We ran DFT-r2SCAN on BaNpVO6 (P312, No. 149) and found that its E above hull is 135 meV/atom, its cohesive energy per atom is 6.14 eV atom⁻¹, its mass density is 6.08 g cm⁻³ and its E_form (SOC) is -3.050 eV atom⁻¹.